Calculated properties

Calculations on hexagonal Gd₂O₃ (+5.4% shear strain between [11-20] and [1-100]) with HSE06 hybrid DFT (remark: doubtful: the k-points may have missed a band edge, or a crossing of bands) yield a theoretical band-gap energy of 5.43 eV. In the lab, unstrained Gd2O3 (cubic, Ia-3) shows a band gap of 5.4 eV.